Formula	Symmetry	Case	Theory	Remark	Result
zirconium nickel silicide (ZrNi₂Si₂)	No. 139	(111) top surface, current in that plane and perpendicular to [1-10], single crystal with fully diffuse surfaces	r2SCAN + a Boltzmann size-effect model	not checked against measurements; its bulk resistivity comes from a calculation that missed its lab check	thin-film resistivity at 295 K and 5 nm thickness 15.3 μΩ·cm; thin-film resistivity at 295 K and 10 nm thickness 12.3 μΩ·cm; thin-film resistivity at 295 K and 20 nm thickness 10.6 μΩ·cm
α-cristobalite SiO₂(101) with 4.9 Q3 silanols (single Si-OH) per nm²	-	reaction O-Mo(NtBu)2(NMe2)* + H2O → O-Mo(NtBu)2(OH)* + HNMe2 (co-reactant's ligand exchange; following O-H* + Mo(NtBu)2(NMe2)2 → O-Mo(NtBu)2(NMe2)* + HNMe2; the grafted Mo is bonded to one O of the surface), 1.63 nm² cell	r2SCAN+rVV10	-	net Bader charge of the reacting Mo atom at the saddle point 2.35 e; net Bader charge of the reacting N atom at the saddle point -1.18 e
amorphous In-Ga-Zn-O (In:Ga:Zn = 4:2:3)	-	O atom (bonded to 2 In and 1 Zn; 3.30 Å from the defect) at interstitial H (charge +1; as a hydroxyl; nearest metals Ga at 2.5 Å, In at 2.5 Å, In at 2.6 Å, Ga at 2.7 Å and In at 2.8 Å)	LAK on r2SCAN geometries	such values missed their lab check; a learned potential made the glass	¹⁷O quadrupole coupling constant (C_Q) 3.35 MHz
aluminum nitride (AlN)	-	interstitial Al, in its lowest form at each charge	r2SCAN	not checked against measurements	trace of the relaxation volume tensor for q = +3, EF at the VBM 10.1 Å³; relaxation volume for q = +3, EF at the CBM 30.4 Å³; sensitivity of the defect formation energy to biaxial tensile strain in the (001) plane, charge state +3, electron chemical potential at the VBM 64 meV/%; strain derivative of the defect formation energy for uniaxial stress along [100] (tensile strain positive), charge state +3, EF at the VBM, minimum over defect orientations 16 meV/%; max. dE_f/dε over orientations (uniaxial stress ∥ [100], tensile ε > 0, q = +3, EF = E_VBM) 38 meV/%
Si	-	Au-H pair (Au_{Si}–Hᵢ), charge +1, spin 1/2, about C1 symmetry, nucleus: Si with 3 Si at 2.32 to 2.39 Å and 1 Au at 2.36 Å, 4.01 Å from the atom with the most spin	HSE06	-	local spin population from Voronoi analysis 0.058 electrons; spin-up minus spin-down s occupation in the atom's PAW sphere 0.001 electrons; Np↑ − Np↓ in the atom's PAW sphere 0.019 electrons; d-orbital spin population in the atom's PAW sphere 0.003 electrons
*SiHCl₂ → *SiHCl + *Cl over Mo(110)	-	-	harmonic transition-state theory on RPBE//rev-vdW-DF2	the saddle is mainly another motion than the bond's breaking	log10 kf(200 °C) in s⁻¹ 12.1; log10 kf(300 °C) in s⁻¹ 12.1; log10 kf(400 °C) in s⁻¹ 12.2; log10 of the backward rate constant in site⁻¹ s⁻¹ at 300 °C and unit coverages 3.1
reaction Ir(C2H4)2(acac)(g) + 47/4 O2(g) → Ir(s) + 9 CO2(g) + 15/2 H2O(g)	-	acac: acetylacetonate	optB88-vdW//rev-vdW-DF2	this method missed its lab check, putting depositions too far uphill	electronic energy change of the reaction, ΔE -49.44 eV; thermodynamic driving force as ΔG of reaction at 200 °C, each gas at 1 bar -51.46 eV; thermodynamic driving force as ΔG of reaction at 300 °C, each gas at 1 bar -51.92 eV; thermodynamic driving force as ΔG of reaction at 400 °C, each gas at 1 bar -52.39 eV
adsorbed Ru monomer on S-modified Co(0001) (¼ ML S)	-	-	transition-state theory on RPBE	not checked against measurements; the added element's arrangement is assumed	single-path hopping rate in the most favorable direction at 25 °C 2.4 s⁻¹; single-path hopping rate in the most favorable direction at 100 °C 720 s⁻¹; single-path hopping rate in the most favorable direction at 250 °C 470000 s⁻¹; single-path hopping rate in the most favorable direction at 400 °C 1.7e+07 s⁻¹
gas-phase electron–RuO₂I collision process yielding the RuOI⁺ fragment ion, a neutral O atom and 2 free electrons	-	-	B2GP-PLYP-D3(BJ)//ωB97X-D3(BJ)	not checked against measurements; a ground state's spin is unsure	thermochemical threshold Eth(0 K) 14.30 eV
InGaZnO4	P2/m	Al on Ga's site next to a vacancy of O, Ga and Zn ordered in rows, charge +2, on the O site with 1 Ga at 1.94 Å and 3 In at 2.21 to 2.23 Å, atom: O with 1 Al at 1.73 Å and 2 Zn at 1.99 Å, 1.7 Å from the defect	HSE06 ΔSCF on r2SCAN geometries	such values missed their lab check	oxygen 1s core-electron binding energy minus its value at the same site in the defect-free lattice 0.41 eV; O 1s binding energy minus its site-averaged value in the defect-free lattice 0.47 eV
amorphous In-Ga-Zn-O (In:Ga:Zn = 3:1:2)	-	Ga atom (bonded to 4 O; 2.37 Å from the defect) at interstitial H (charge -1; as H on metal; nearest metals Zn at 1.7 Å, In at 1.9 Å, Ga at 2.4 Å, Zn at 3.2 Å and In at 3.3 Å)	HSE06 on r2SCAN geometries	such values missed their lab check; a learned potential made the glass; usually not the lowest form at this charge	⁷¹Ga NMR quadrupolar coupling parameter C_Q -17.9 MHz
Si3N4 on the polar faces of Al0.25Ga0.75N	-	Al dangling bond (backed by three N) (charge +1; 1.2 Å into the Al0.25Ga0.75N from the interface at the metal face (0001) of Al0.25Ga0.75N; nearest its centre are Al at 0.0 Å, N at 1.8 Å and N at 1.8 Å) in a stack	PBEsol on HSE06 geometries	atoms' shifts narrowly missed their lab check; one small model of the interface	defect-induced chemical shift of the gallium 2p binding energy (initial state, one atom, higher-valued of 2 environments at 2.8 Å from the defect centre) 0.58 eV; initial-state Al 2p XPS shift produced by the defect at a single atomic site 3.2 Å from its center 0.36 eV; initial-state Ga 2p XPS shift produced by the defect at a single atomic site 3.2 Å from its center 0.37 eV; defect-induced Ga 2p core-level binding energy shift (initial-state approximation, mean of 3 atoms at 3.3 Å from the defect centre) 0.32 eV; initial-state Ga 2p XPS shift produced by the defect at a single atomic site 3.4 Å from its center 0.34 eV; initial-state N 1s XPS shift produced by the defect at a single atomic site 3.6 Å from its center 0.31 eV
elementary step SiH₂CH₃* + * → SiHCH₃* + H* on TaSi₂(101̄2) with Si termination	-	-	harmonic transition-state theory on RPBE//rev-vdW-DF2	the surface itself rearranges; further bonds break past the saddle	log10 of the backward rate constant in site⁻¹ s⁻¹ at 300 °C and unit coverages 10.2
organosilicate glass (SiCOH) with CH3/Si = 2/3 (Si₂₇C₁₈O₄₅H₅₄ model)	-	one HF molecule, at one cell's bottleneck, centred 2.19 Å from the nearest atom of the undisturbed glass, closest contact H to H 1.87 Å, at the transition state	r2SCAN+rVV10	the glass is a bond-switching model; a lower path may be missing	maximum guest harmonic frequency in the frozen-host approximation 3960 cm⁻¹; 2nd highest harmonic eigenfrequency of the guest with the glass immobilised 310 cm⁻¹; 3rd largest harmonic wavenumber of the guest species with the host immobilized 130 cm⁻¹; 4th highest harmonic frequency of the guest (host atoms fixed) 90 cm⁻¹; 5th highest harmonic frequency of the guest (host atoms fixed) 60 cm⁻¹
Ta	No. 229	Ta-site Rh at the energy barrier top for 1/2[11̄1] shear on (110)	RPBE on r2SCAN geometries	not checked against measurements	segregation energy at the site closest to the fault plane (negative = bound) 0.154 eV; segregation energy at the lowest-energy site near the fault (negative = bound) 0.022 eV
gas-phase ion-pair formation e⁻ + ZnMe2(thf) → ZnMe(thf)⁺ + CH3⁻ + e⁻	-	thf: tetrahydrofuran	PBE0-D3(BJ)//ωB97X-D3(BJ)	not checked against measurements	thermochemical threshold Eth(0 K) 8.08 eV
transition state for the gas-phase protolysis reaction BF₃ + HCl → BClF₂ + HF	-	singlet path	ωB97X-D3(BJ)	-	length of the developing hydrogen–fluorine bond 1.15 angstrom; BO_Mayer(H–F) of the forming bond 0.44
4H-SiC	-	As-O pair (As_{Si}–O_{C}), 4H polytype, charge +2, spin 1/2, on the hexagonal site of C and the quasi-cubic site of Si, about Cs symmetry, nucleus: Si with 4 C at 1.87 to 1.89 Å, 2.98 Å from the atom with the most spin	r2SCAN on HSE06 geometries	-	local spin population from Voronoi analysis 0.022 electrons
calcium and zirconium co-doped zinc blende AlN, 12.5 at.% Ca and 12.5 at.% Zr on the cation sublattice	-	stress-free, one quasi-random Al36Ca6Zr6N48 cell	r2SCAN	not checked against measurements	lattice parameter a 4.554 angstrom
F-43m GaAs containing 8.1×10²⁰ cm⁻³ of C_Ga defects (3.7% of Ga sites)	-	periodic array of neutral dopants, at the undoped r2SCAN lattice, no spin-orbit coupling	TASK on r2SCAN geometries	not checked against measurements; the conduction band edge is ill-defined	doping-induced shift of the lowest level of the split conduction band edge -1.365 eV; CB-edge spectral weight in the lowest split level 20 %; energy of the second-lowest split conduction-band-edge level in the doped crystal relative to the undoped edge 0.151 eV; unfolded spectral weight of the second-lowest component of the split conduction band minimum 74 %
amorphous Ta₂O₅ film surface with an areal OH density of 4.7/nm²	-	HfCl4 adsorbed on a full inhibitor layer of butylphosphonic acid (bound by BuPO3H2 + OH* → PC4H10O3* + H2O; 4.7 per nm²), less one molecule per cell,, 1.27 nm² cell, gas at 10 Pa	transition-state theory on ωB97M-V//r2SCAN+rVV10	not checked against measurements; one patch of a glass that a learned potential made; the reference layer relaxed to a lower form; the slab has a lower form; with estimated vibrations	log10(θ) at adsorption-desorption equilibrium for the intact molecule, 250 °C, reactions ignored 0.0
6-atom silver cluster supported on bare β-Mo₂N(001)	-	lowest form found, unreacted with the surface	RPBE	the same calculation in r2SCAN+rVV10 missed its lab check; a cluster changed between flat and heaped in this method	island binding energy per atom with respect to well-separated adatoms (> 0 if bound) 0.00 eV; single-atom removal energy, referenced to an isolated adatom on the surface -0.44 eV; E_form per atom (vs. bulk metal) 0.06 eV; binding energy per atom relative to free atoms (positive = bound) 1.96 eV; fragmentation energy into adsorbed clusters of 3 and 3 atoms 0.59 eV
bare Cu(111) as against amorphous SiO₂ with 4.1 × 10¹⁴ OH/cm²	-	initial uptake of (cyclopentadienyl)tris(dimethylamido)hafnium after the inhibitor benzenethiol (100 Pa; a full layer wherever it stays), precursor at 10 Pa	transition-state theory on r2SCAN+rVV10 (no better than guessing on published processes)	this method missed its lab check on sticking probabilities; first steps on ideal surfaces, not a film's selectivity; one patch of a glass that a learned potential made; the limits are for a further step that takes 1 s or no time; the slab has a lower form; this approach missed its lab check on selectivity; uptake on Cu(111) is rough	lower limit of log10 of the uptake-rate ratio Cu(111)/SiO₂ at 150 °C -44.7; lower limit of log10 of the uptake-rate ratio Cu(111)/SiO₂ at 250 °C -37.4; lower limit of log10 of the uptake-rate ratio Cu(111)/SiO₂ at 350 °C -32.4; upper bound on log10 of the uptake-rate ratio, Cu(111) to SiO₂, at 150 °C -25.2; upper bound on log10 of the uptake-rate ratio, Cu(111) to SiO₂, at 250 °C -21.7; upper bound on log10 of the uptake-rate ratio, Cu(111) to SiO₂, at 350 °C -19.2
atomic H adsorbed on Al-terminated θ-CuAl2(001) precovered with 4.8 N(CH3)2 per nm²	-	1.46 nm² cell	optB88-vdW//rev-vdW-DF2	the same calculation in rev-vdW-DF2 missed its lab check on clean surfaces; the surface itself rearranges; the search may have missed a lower arrangement of the layer	ΔEf (vs. H₂(g)) -0.07 eV; change in adsorption energy relative to the clean surface (positive = weaker binding) 0.07 eV
[Cu(CHN₄)(H₂O)₄]+ in water	-	square pyramidal, doublet, ligand bound by 1 ring N; ligand, in any protonation state: tetrazolate	ωB97M-V/SMD//B3LYP-D4 with no outer waters	-	Cu–ligand Wiberg bond order (ring N donor) 0.28; lowest Cu–OH2 Wiberg bond index 0.07; largest Cu–water Wiberg bond order 0.17
bare (100) surface of TiN	-	ordered monolayer of the alkyne C10H18 (R-C≡CH → RCC* + ½ H2, R = octyl)	BEEF-vdW on rev-vdW-DF2 geometries	this kind of calculation missed its lab check	SAM packing density with the lowest energy per adsorbate (3.2 vs 3.74 vs 4.48) 4.48 molecules/nm²
AlH₃(N(CH₃)₃)* → AlH₂(N(CH₃)₃)* + H* on Ru(0001)	-	-	harmonic transition-state theory on RPBE//rev-vdW-DF2	it probably has a faster way to split	log10 kf(200 °C) in s⁻¹ 12.8; log10 kf(300 °C) in s⁻¹ 13.0; log10 kf(400 °C) in s⁻¹ 13.1; log10 of the backward rate constant in site⁻¹ s⁻¹ at 300 °C and unit coverages 12.6; log10 of the probability of reaction per surface impingement from the gas at 300 °C 0.0
wz-Zn₀.₆₇Mg₀.₃₃O with 2.08% of the O sites vacant and no compensating defects	-	stress-free, one quasi-random Zn32Mg16O47 cell, uniform polarization reversal through the layered hexagonal structure	r2SCAN+rVV10	-	average volume per cation in the transition-state structure 22.35 Å³; c/a ratio at the saddle point 1.326; theoretical energy gap (at the transition state) 1.74 eV
rhombohedral Sb₂Te₃	-	Ta on the Sb site	r2SCAN+rVV10	-	nearest-neighbor Ta-Te distance (charge state +2) 2.81 angstrom; magnitude of the Ta displacement from its lattice site for defect charge +2 0.19 angstrom; nearest-neighbor Ta-Te distance (charge state +1) 2.80 angstrom; magnitude of the Ta displacement from its lattice site for defect charge +1 0.16 angstrom; nearest-neighbor Ta-Te distance (charge state 0) 2.81 angstrom; magnitude of the Ta displacement from its lattice site for defect charge 0 0.17 angstrom
amorphous Si₃N₄ with 4.3 NH₂ and 4.3 NH per 100 Å² of surface	-	reaction N-H* + Ru(EtCp)(dmpd) → N-Ru(dmpd)* + EtCpH (Ru(EtCp)(dmpd) = (2,4-dimethylpentadienyl)(ethylcyclopentadienyl)ruthenium) at a full inhibitor layer of acetic acid (bound by AcOH + NH2* → C2H3O2* + NH3; 4.3 per nm²), 1.16 nm² cell	r2SCAN+rVV10	not checked against measurements; its edge-sharing tetrahedra may be unusually reactive; one patch of a glass that a learned potential made; the slab has a lower form	E(separated products) − E(separated reactants) 2.23 eV
interfacial P in the Rh(111)/Si₃N₄(0001) coincidence interface (beta polymorph of Si₃N₄)	-	one solute atom per 1.56 nm², matched at 25:3 surface cells, rotated by 30°, Si3N4 strained by 2% and 2%	RPBE	the same calculation in r2SCAN missed its lab check; an idealized interface, with no sites tried inside the Si3N4; includes a transfer of charge that parted faces wouldn't have	Rice-Wang change in work of separation per solute atom, solute on the Si₃N₄ fracture surface (negative if embrittling) 1.83 eV
GeAsSe	No. 52	O interstitial defect	r2SCAN+rVV10 with HSE06 band edges	a lower state may be missing; a further charge may be stable	highest stable charge state 0.00 e; lowest value of q among the stable charge states -2 e